Computed values

r2SCAN meta-GGA predicts that SrCaAl4O8 (Imm2) has an absolute value of eQV_zz/h at the calcium nucleus of 2.43 MHz, a highest ν_NQR(Ca) of 0.497 MHz, a zz component of the Al electric-field-gradient tensor in its principal axis system of -0.78 ×10²¹ V/m², an asymmetry parameter of the electric field gradient at Al of 0.61, an absolute value of eQV_zz/h at the aluminum nucleus of 2.75 MHz and a highest ν_NQR(Al) of 0.776 MHz.

r2SCAN meta-GGA gives tetragonal TiPt12Ga3 (P4/mmm) an optical absorption per unit volume of a small spherical particle in water between 400 and 700 nm of 8.5 μm²/μm³ and an optical absorption per unit volume of a small spherical particle in water between 700 and 1350 nm of 2.8 μm²/μm³.